First-principles data

* Pb2NiWO6 in I4/m: DFT (PBE) computed bandgap 1.07 eV